Compound; Symmetry; System; Method; Remark; Surface formation energy [J m⁻²]
rhombohedral Pb2Cd2SnSe5(100); R-3m; film thickness 10.7 Å; r²SCAN; -; 0.47
orthorhombic LaCrS3(001); Pnma; film thickness 13.0 Å; optB88-vdW; doubtful: it includes the strain energy of another functional's geometry; 1.07
monoclinic Sr2AuN(110); P21/m; film thickness 8.9 Å; HISS; doubtful: it includes the strain energy of another functional's geometry; 0.87
cubic BaB6(110); Pm-3m; film thickness 6.0 Å; PBEsol+D3; doubtful: it includes the strain energy of another functional's geometry; 2.93
trigonal MnCu3Al6(11-20); P3m1; film thickness 6.1 Å; HSE12s; doubtful: it includes the strain energy of another functional's geometry; 0.93
BaPtGa3; I4mm; (100) surface, 6.7 Å film; r²SCAN; -; 0.86
hexagonal ErAgSi(10-10); P-62m; film thickness 6.0 Å; GGA-PBEsol; -; 1.55
Cd4Se3Te; R3m; (11-20) surface, 8.7 Å film; HSE06; -; 0.26
NaCl-type CeO(001); -; film thickness 14.8 Å; GGA-PBEsol; -; 1.26
L12 ZrAl3(111); Pm-3m; film thickness 4.7 Å; LDA; doubtful: it includes the strain energy of another functional's geometry; 1.56
LaIrGa3; I4mm; (100) surface, 6.4 Å film; BLYP; doubtful: it includes the strain energy of another functional's geometry; 0.81
trigonal Mg6Pt2Ag(10-10); P-3m1; film thickness 15.9 Å; PET-MAD-S 1.6 (machine-learned potential); -; 1.09